We ran r2SCAN+rVV10 on TlSbF₆ (R3̄m, no. 166) and found that its formation energy is -2.49 eV per atom.
When 1T-PtS₂ is calculated with r2SCAN+rVV10, the electron mass in the lightest direction is 0.34 mₑ, the electron mass in the heaviest direction is 0.36 mₑ, the density-of-states mass of the electrons is 1.17 mₑ, the electrons' distance to the next band at their edge is 1.01 eV, the electrons' least distance to the next band, among the states near their edge is 0.88 eV and the hole mass in the lightest direction is 0.74 mₑ.